4H-SiC [P63mc], Pd-for-Si substitution, 4H polytype, charge +1, spin 1/2, on the hexagonal site of Si, about C3v symmetry, nucleus: C with 3 Si at 1.86 Å and 1 Pd at 2.09 Å, with the most spin by hybrid DFT (HSE06) -> ¹³C isotropic hyperfine parameter a_iso 56.7 MHz, b(¹³C) (where A∥ = a + 2b) 33.6 MHz, site spin magnetisation (Voronoi-cell integration) 0.355 electrons, integrated s spin density inside the atomic PAW sphere 0.014 electrons, l = 1 component of the spin population in the atom's PAW sphere 0.187 electrons
C [Fd-3m], Al–vacancy complex (Al(C)–V(C)), charge 0, spin 1/2, about Cs symmetry, nucleus: C with 3 C at 1.51 to 1.52 Å and 1 Al at 2.06 Å, 2.73 Å from the atom with the most spin, mean of 2 alike by r2SCAN on HSE06 geometries (remark: in a test radical the isotropic part was over 25% off the all-electron value) -> ¹³C isotropic hyperfine parameter a_iso 41.1 MHz, b(¹³C) (where A∥ = a + 2b) 12.7 MHz
α-Al2O3 [R-3c], C on O's site next to F on O's site, charge +1, spin 1, about C1 symmetry, nucleus: C with 4 Al at 1.93 to 2.10 Å, part of the defect and with the most spin by hybrid DFT (HSE06) (remark: the ground state is unsure) -> ¹³C isotropic hyperfine parameter a_iso 20.2 MHz, b(¹³C) (where A∥ = a + 2b) -34.6 MHz, site spin magnetisation (Voronoi-cell integration) 1.423 electrons, integrated s spin density inside the atomic PAW sphere 0.032 electrons, l = 1 component of the spin population in the atom's PAW sphere 0.753 electrons
c-BN, C–vacancy complex (C(B)–V(N)), charge +1, spin 1/2, about C3v symmetry, nucleus: C with 3 N at 1.47 Å, part of the defect and with the most spin by r2SCAN on HSE06 geometries (remark: in a test radical the isotropic part was over 25% off the all-electron value) -> ¹³C isotropic hyperfine parameter a_iso 431 MHz, b(¹³C) (where A∥ = a + 2b) 65.6 MHz